Q: What does transition-state theory on HSE06-D3(BJ)//r²SCAN+rVV10 give for the reaction GeCl3* + H* → GeCl2* + HCl(g) (elimination from an adsorbed fragment; the group's Cl leaves with the other site's H) at two bonded surface atoms (Ge-GeCl3 and Ge-H) on otherwise H-covered Ge(110) (1.36 nm² cell) (remark: not checked against measurements; the products lie above the transition state)?
A: The log10 of the rate constant of crossing the barrier in s⁻¹ (300 °C) is -3.0, the log10 of the rate constant of crossing the barrier in s⁻¹ (400 °C) is -0.5 and the log10 of the rate constant of crossing the barrier in s⁻¹ (500 °C) is 1.3.

Q: What does transition-state theory on HSE06-D3(BJ)//r²SCAN+rVV10 with a CCSD(T) cluster correction give for the etch step (*O)SiF3 + HF(g) + MeOH(g) → *OH + CH3OH(g) + SiF4(g) (HF breaking the last Si-O back bond, with MeOH as the proton's relay; once the site has reacted with 2 HF) on hydroxylated α-cristobalite SiO2(101) (4.9 OH/nm², single silanols) (1.63 nm² surface cell) (remark: r2SCAN+rVV10 missed its lab check on barriers; the products lie above the transition state; the saddle may be that of another motion)?
A: The log10 of the rate constant of crossing the barrier in s⁻¹ (from the adsorbed state, 25 °C) is -0.1, the log10 of the rate constant of crossing the barrier in s⁻¹ (from the adsorbed state, 250 °C) is 4.9 and the log10 of the rate constant of crossing the barrier in s⁻¹ (from the adsorbed state, 600 °C) is 7.5.

Q: What does transition-state theory on RPBE//r²SCAN+rVV10 give for the reaction Al(CH3)2* → AlCH3* + CH3* (decomposition of an adsorbed fragment; the group's CH3 moves to a surface Si atom that is three or more bonds from its site, and its Al atom bonds to a surface Si atom that is two bonds from its site) at the two atoms of one dimer (Si-Al(CH3)2 and Si-CH3) on otherwise bare Si0.5Ge0.5(001)-2×1 surface, biaxially strained by −2.0% to match the in-plane lattice of Si (2.36 nm² surface cell) (remark: r2SCAN+rVV10 missed its lab check on barriers; a state with two lone dangling bonds may have a lower, spin-polarized form; one random arrangement of the alloy; the surface rearranged as it relaxed)?
A: The log10 of the rate constant of crossing the barrier in s⁻¹ (from the start of the path, 400 °C) is 7.9, the log10 of the rate constant of crossing the barrier in s⁻¹ (from the start of the path, 600 °C) is 8.9, the log10 of the rate constant of crossing the barrier in s⁻¹ (from the start of the path, 800 °C) is 9.6 and the log10 of the rate constant of crossing the barrier in s⁻¹ (from the start of the path, 1000 °C) is 10.0.

Task: estimate the transition-state theory on HSE06-D3(BJ)//r²SCAN+rVV10 with a ωB97M-V cluster correction result for the reaction O-H* + InMe3 → O-InMe2* + CH4 (first ligand exchange) on 4H-SiC(0001):OH, one OH group per outermost Si (0.98 nm² supercell) (remark: r2SCAN+rVV10 missed its lab check on barriers; on the hexagonally stacked one of this polytype's two terraces).
Answer: log10 of the rate constant of crossing the barrier in s⁻¹ (from the adsorbed state, 300 °C) 7.6 and log10 of the rate constant of crossing the barrier in s⁻¹ (from the adsorbed state, 400 °C) 8.3

Task: estimate the transition-state theory on rev-vdW-DF2//r²SCAN+rVV10 result for the reaction O-H* + O-In(acac)2* → (O)2In(acac)* + Hacac (later ligand exchange; following O-H* + In(acac)3 → O-In(acac)2* + Hacac; the grafted In is bonded to one O and one OH of the surface) on bixbyite In2O3(111) with a bridging hydroxyl coverage of 3.4 OH/nm² (1.78 nm² surface cell) (remark: r2SCAN+rVV10 missed its lab check on barriers; a higher saddle may lie on the way; may be largely strain; the products lie above the transition state).
Answer: log10 of the rate constant of crossing the barrier in s⁻¹ (100 °C) -12.6, log10 of the rate constant of crossing the barrier in s⁻¹ (200 °C) -7.2, log10 of the rate constant of crossing the barrier in s⁻¹ (300 °C) -3.7 and log10 of the rate constant of crossing the barrier in s⁻¹ (400 °C) -1.2

Q: What does transition-state theory on r²SCAN+rVV10 give for the reaction O-H* + O-HfCl3* → (O)2HfCl2* + HCl (later ligand exchange; following O-H* + HfCl4 → O-HfCl3* + HCl; the grafted Hf is bonded to one O and one OH of the surface) on amorphous HfO2 with 6.7 OH per nm² (1.19 nm² cell) (remark: this method missed its lab check on barriers; a higher saddle may lie on the way; may be largely strain; one patch of a glass that a learned potential made; the products lie above the transition state)?
A: The log10 of the rate constant of crossing the barrier in s⁻¹ (100 °C) is 1.0, the log10 of the rate constant of crossing the barrier in s⁻¹ (200 °C) is 3.3, the log10 of the rate constant of crossing the barrier in s⁻¹ (300 °C) is 4.8 and the log10 of the rate constant of crossing the barrier in s⁻¹ (400 °C) is 5.9.

Task: estimate the transition-state theory on rev-vdW-DF2//r²SCAN+rVV10 result for the reaction OH* + phenol → OPh* + H2O (surface group's replacement) on hydroxylated anatase-phase TiO2 (001), terminal OH site density 4.7 per nm² (1.28 nm² surface cell) (remark: not checked against measurements; the products lie above the transition state).
Answer: log10 of the rate constant of crossing the barrier in s⁻¹ (from the adsorbed state, 300 °C) 7.8 and log10 of the rate constant of crossing the barrier in s⁻¹ (from the adsorbed state, 400 °C) 8.5

Q: What does transition-state theory on HSE06-D3(BJ)//r²SCAN+rVV10 give for the reaction InMe2* → InMe* + Me* (further dissociation; following InMe3 → InMe2* + Me*; the grafted In is bonded to two O of the surface) on adsorbate-free (10-10) surface of wurtzite-type ZnO (1.34 nm² surface cell) (remark: not checked against measurements)?
A: The log10 of the rate constant of crossing the barrier in s⁻¹ (100 °C) is 1.8, the log10 of the rate constant of crossing the barrier in s⁻¹ (200 °C) is 4.3, the log10 of the rate constant of crossing the barrier in s⁻¹ (300 °C) is 5.9 and the log10 of the rate constant of crossing the barrier in s⁻¹ (400 °C) is 7.1.

Q: What does transition-state theory on rev-vdW-DF2//r²SCAN+rVV10 give for the reaction O-H* + AlMe3 → O-AlMe2* + CH4 (first ligand exchange) on amorphous Al2O3 with 7.2×10¹⁴ OH/cm² (1.11 nm² surface cell) (remark: r2SCAN+rVV10 missed its lab check on barriers; one patch of a glass that a learned potential made)?
A: The log10 of the rate constant of crossing the barrier in s⁻¹ (from the adsorbed state, 100 °C) is 9.8, the log10 of the rate constant of crossing the barrier in s⁻¹ (from the adsorbed state, 200 °C) is 10.4, the log10 of the rate constant of crossing the barrier in s⁻¹ (from the adsorbed state, 300 °C) is 10.8 and the log10 of the rate constant of crossing the barrier in s⁻¹ (from the adsorbed state, 400 °C) is 11.1.

Q: What does transition-state theory on r²SCAN+rVV10 give for the reaction GaCl3(g) → GaCl2* + Cl* (dissociative adsorption; GaCl2 goes to the As atom and Cl to the In atom) at two bonded surface atoms (bare In and bare As) on InAs(110) clean surface (1.57 nm² surface cell) (remark: this method missed its lab check on barriers)?
A: The log10 of the rate constant of crossing the barrier in s⁻¹ (from the adsorbed state, 400 °C) is 6.5, the log10 of the rate constant of crossing the barrier in s⁻¹ (from the adsorbed state, 550 °C) is 7.6 and the log10 of the rate constant of crossing the barrier in s⁻¹ (from the adsorbed state, 700 °C) is 8.5.

Task: estimate the transition-state theory on rev-vdW-DF2//r²SCAN+rVV10 result for the etch step (*N)2(*NH)GeF + HCl(g) → (*N)2GeClF···*NH2 (HCl adding across the Ge-N back bond (to *NH); Ge in place of the reacting Si atom) on β-Si3N4(0001) (NH2: 6.0 nm⁻², NH: 6.0 nm⁻²) (1.50 nm² surface cell) (remark: r2SCAN+rVV10 missed its lab check on barriers; a higher saddle may lie on the way; a proton is already shared or passed in the adsorbed state).
Answer: log10 of the rate constant of crossing the barrier in s⁻¹ (from the adsorbed state, 25 °C) -6.0, log10 of the rate constant of crossing the barrier in s⁻¹ (from the adsorbed state, 250 °C) 2.2 and log10 of the rate constant of crossing the barrier in s⁻¹ (from the adsorbed state, 600 °C) 6.6

Q: What does transition-state theory on rev-vdW-DF2//r²SCAN+rVV10 give for the reaction Zn(C2H5)2(g) → ZnC2H5* + C2H5* (dissociative adsorption; ZnC2H5 goes to the As atom and C2H5 to the Ga atom) at two top atoms that face each other across a trough (bare Ga and bare As) on GaAs(110) clean surface (1.35 nm² surface cell) (remark: r2SCAN+rVV10 missed its lab check on barriers)?
A: The log10 of the rate constant of crossing the barrier in s⁻¹ (from the adsorbed state, 400 °C) is 12.2.

Q: What does transition-state theory on rev-vdW-DF2//r²SCAN+rVV10 give for the ligand transfer F* + Hhfac → hfac* + HF, which hands hfac to a top Ga atom (originally bonded to 3 N and 3 F) on GaN(0001) with F at three quarters of a monolayer relative to the top Ga layer (1.40 nm² surface cell) (remark: r2SCAN+rVV10 missed its lab check on barriers; a higher saddle may lie on the way; other bonds change too; the polar slab has an unscreened field; the products lie above the transition state)?
A: The log10 of the rate constant of crossing the barrier in s⁻¹ (from the adsorbed state, 150 °C) is 8.1, the log10 of the rate constant of crossing the barrier in s⁻¹ (from the adsorbed state, 250 °C) is 8.9 and the log10 of the rate constant of crossing the barrier in s⁻¹ (from the adsorbed state, 350 °C) is 9.5.

Q: What does transition-state theory on RPBE//r²SCAN+rVV10 give for the etch step *TaF3 + *F → TaF4(g) (the Ta is an adatom, and takes F from the terrace) on Ta(110) at a terrace loading of 7.3 F/nm² (1.23 nm² surface cell) (remark: not checked against measurements; the products lie above the transition state)?
A: The log10 of the rate constant of crossing the barrier in s⁻¹ (from the start of the path, 25 °C) is 10.5, the log10 of the rate constant of crossing the barrier in s⁻¹ (from the start of the path, 250 °C) is 11.3 and the log10 of the rate constant of crossing the barrier in s⁻¹ (from the start of the path, 600 °C) is 11.7.

Q: What does transition-state theory on HSE06-D3(BJ)//r²SCAN+rVV10 with a CCSD(T) cluster correction give for the reaction O-H* + O-AlMe(OiPr)* → (O)2Al(OiPr)* + CH4 (later ligand exchange; following O-H* + AlMe2(OiPr) → O-AlMe(OiPr)* + CH4; the grafted Al is bonded to one O and one OH of the surface) on Si(100)-2×1 slab with one OH on every dimer atom on one side of the row and one H on every dimer atom on the other (1.18 nm² supercell) (remark: r2SCAN+rVV10 missed its lab check on barriers)?
A: The log10 of the rate constant of crossing the barrier in s⁻¹ (100 °C) is 0.6, the log10 of the rate constant of crossing the barrier in s⁻¹ (200 °C) is 3.2, the log10 of the rate constant of crossing the barrier in s⁻¹ (300 °C) is 4.8 and the log10 of the rate constant of crossing the barrier in s⁻¹ (400 °C) is 6.0.

Q: What does transition-state theory on RPBE//r²SCAN+rVV10 give for the reaction Ga(C2H5)3(g) + NH2* → NH(Ga(C2H5)2)* + C2H6(g) (exchange with a surface group; the two bonds swap partners) at a surface In atom on otherwise clean (10-10)-oriented InN surface (neighbouring N atom carrying H, lateral cell area 1.61 nm²) (remark: not checked against measurements; a higher saddle may lie on the way; other bonds change too; the surface rearranged as it relaxed)?
A: The log10 of the rate constant of crossing the barrier in s⁻¹ (from an intermediate, 400 °C) is -5.4, the log10 of the rate constant of crossing the barrier in s⁻¹ (from an intermediate, 550 °C) is -2.0 and the log10 of the rate constant of crossing the barrier in s⁻¹ (from an intermediate, 700 °C) is 0.3.